Computed values

Formula  Symmetry  Case  Method  Remark  Result
CuSiO₃ (copper(II) metasilicate)  Pmma  -  PET-OMat-S+D3(BJ) (machine-learned potential)  not the ground state  lowest optical-branch frequency at the BZ center (negative for an imaginary mode) 72.81 cm^-1
Rb₄Na₂AsP  P-6m2  on the lattice of K4Na2AsP  r2SCAN  without LO-TO splitting  highest Γ-point phonon frequency 191 cm^-1